## Ga2In3P3Sb2 in Cm, neutral indium-on-gallium antisite defect (site 1 of 2), supercell of 30 atoms
DFT (PBE) results
computed gap between filled and empty levels: 0.070 eV

## Ga2InAs3 in Imm2, germanium-on-arsenic substitution (next to 3 Ga and 1 In), site fraction 1/15
PBEsol+D3(BJ) results
computed gap between filled and empty levels: 0.000 eV

## In4P2AsSb in P-42m
vdW-DF-cx results
computed gap between filled and empty levels: 0.000 eV

## GeSi3 in Pmc21, indium-on-germanium substitution, site fraction 1/8
GFN1-xTB (tight binding) results
computed gap between filled and empty levels: 0.000 eV